Simulation summary

Formula; Symmetry; Functional; Result
CaPt3Al5; Pnma; DFT (r2SCAN); "nearest-neighbour Pt–Al distance 2.46 Å; nearest-neighbour Ca–Al distance 3.18 Å"
Rb4ThMo4O16; C2/c; DFT (r2SCAN); "nearest-neighbour Mo–O distance 1.73 Å; nearest-neighbour Th–O distance 2.32 Å; nearest-neighbour Rb–O distance 2.82 Å"
Nb2C; Pnnm; DFT (r2SCAN); nearest-neighbour Nb–C distance 2.17 Å
AuPd15Ti4; P4/mmm; DFT (r2SCAN); "nearest-neighbour Ti–Pd distance 2.64 Å; nearest-neighbour Pd–Au distance 2.76 Å"
BiBa6P2I3; C2/m; r2SCAN+rVV10; "nearest-neighbour Ba–P distance 3.19 Å; nearest-neighbour Ba–Bi distance 3.39 Å; nearest-neighbour Ba–I distance 3.60 Å"
CuPtMg2; P4/mmm; DFT (r2SCAN); "nearest-neighbour Mg–Cu distance 2.71 Å; nearest-neighbour Mg–Pt distance 2.71 Å"
AlFe6Si5; Immm; DFT (r2SCAN); "nearest-neighbour Fe–Si distance 2.35 Å; nearest-neighbour Fe–Al distance 2.40 Å"
Y3Ag2Al; P4/mmm; DFT (r2SCAN); "nearest-neighbour Y–Ag distance 3.11 Å; nearest-neighbour Y–Al distance 3.13 Å"